MgCd$_2$HgSe$_4$ (I-42m), (001)-plane biaxial strain: +2.4%, cell clamped out of plane
functional: hybrid DFT (HSE06)
remark: without LO-TO splitting
highest zone-center phonon: 252 cm-1

Sc$_5$AgS$_8$ (F-43m)
functional: DFT (r2SCAN)
remark: without LO-TO splitting
highest zone-center phonon: 374 cm-1

HgZn$_4$Te$_5$ (R3m), P = 0.5 GPa
functional: DFT-PBEsol
remark: without LO-TO splitting
highest zone-center phonon: 197 cm-1

La$_2$Cu$_2$GeSi (P4mm)
functional: DFT-PBEsol
remark: without LO-TO splitting
highest zone-center phonon: 264 cm-1